DFT results

V$_2$Ru (P-3m1, trigonal) by MACE-MPA-0 (machine-learned potential) => C44 104.0 GPa, ν$_{VRH}$ 0.330, longitudinal sound speed in the polycrystalline material 6.700 km s⁻¹, polycrystalline transverse sound velocity 3.375 km s⁻¹, Debye characteristic temperature from elastic data 472.7 K
MoCo$_2$ (P6$_3$/mmc, hexagonal) by EAM (force field) => C44 44.59 GPa, ν$_{VRH}$ 0.347, longitudinal sound speed in the polycrystalline material 5.282 km s⁻¹, polycrystalline transverse sound velocity 2.558 km s⁻¹, Debye characteristic temperature from elastic data 363.9 K
Te$_2$As$_2$Se (R-3m, rhombohedral) by PET-MAD-S 1.6+D3(BJ) (machine-learned potential) => C44 16.32 GPa, ν$_{VRH}$ 0.249
Ca$_2$Cu$_4$Ga$_3$Si (P-4m2, tetragonal) by PET-OMAD-S (machine-learned potential) => C44 27.24 GPa, ν$_{VRH}$ 0.347